Computed values

AgIn₂SbTe₂ [#119] / BEEF-vdW / VRH shear modulus G: 13.31 GPa / Young's modulus (Voigt–Reuss–Hill average): 35.14 GPa / Poisson's ratio (Voigt–Reuss–Hill average): 0.320 / polycrystalline P-wave velocity: 3.053 km s⁻¹ / transverse elastic wave velocity in the polycrystal: 1.571 km s⁻¹ / Debye temperature from elastic constants: 157.7 K
LaRhPdSi₂ [#119] / SevenNet-l3i5 (machine-learned potential) / VRH shear modulus G: 38.50 GPa / Young's modulus (Voigt–Reuss–Hill average): 104.7 GPa / stiffness matrix element C11: 172.6 GPa / stiffness matrix element C12: 93.46 GPa / stiffness matrix element C13: 104.3 GPa / stiffness matrix element C33: 170.4 GPa